DFT results

rev-vdW-DF2 run on the reaction AlH3(N(CH3)3)* → AlH2(N(CH3)3)* + H* on Mo(110) precovered with 5.3 Br per nm², 1.12 nm² cell (remark: this method missed its lab check on clean surfaces' barriers; the layer rearranges into a higher form than its reference, and a lower one may exist) finished: TS energy vs. gas-phase reactant = -2.67 eV, coverage-induced shift of the transition-state energy from its clean-surface value, both relative to the gas phase = 0.79 eV
optB88-vdW//rev-vdW-DF2 run on HCN* → CH* + N* on Rh(111) precovered with 2.0 CN/nm², lateral cell area: 1.01 nm² (remark: the same calculation in rev-vdW-DF2 missed its lab check on clean surfaces' barriers; any barrier to entering the layer is left out) finished: TS energy vs. gas-phase reactant = -0.43 eV
optB88-vdW//rev-vdW-DF2 run on loss of one H atom from adsorbed Si₂H₆ to the Ru(0001) surface, leaving SiH₃SiH₂* and H*, at an oxygen precoverage of 11.8 atoms per nm², lateral cell area: 1.02 nm² (remark: the same calculation in rev-vdW-DF2 missed its lab check on clean surfaces' barriers; any barrier to entering the layer is left out) finished: TS energy vs. gas-phase reactant = -0.47 eV